DFT results

formula  symmetry  case  functional  remark  result
InGaZnO4  P2/m  Au on Ga's site, Ga and Zn ordered in rows, charge 0  DFT-r2SCAN  such values missed their lab check  initial-state O 1s binding-energy shift from the perfect crystal (one atom 4.3 Å from the defect's centre) -0.29 eV
WSi₂  #139  titanium diffusion by exchange with a vacancy, on W's site, paired with a vacancy of W, rich limits set by the pure elements or spontaneous vacancies, ignoring other compounds  DFT-r2SCAN  this method missed its lab check; may not be converged with the cell's size; an upper bound; diffusion in real samples may be far faster  activation energy of diffusion with equilibrium vacancies (W-rich) 10.14 eV; activation energy of diffusion with equilibrium vacancies (Si-rich) 9.20 eV